InGaZnO4 in a low-density amorphous state at 5.24 g/cm³, Zn atom (bonded to 5 O; 2.62 Å from the defect) at interstitial H (charge -1; as a hydroxyl; nearest metals Zn at 2.6 Å, In at 2.7 Å, In at 2.7 Å, Ga at 3.0 Å and Ga at 3.3 Å); LAK on r²SCAN geometries (remark: such values missed their lab check; a learned potential made the glass; metals trap two of the electrons, and in HSE06 such forms are almost never as stable as charge +1; includes a lasting rearrangement of the glass); C_Q (e²qQ/h) of ⁶⁷Zn: -33.7 MHz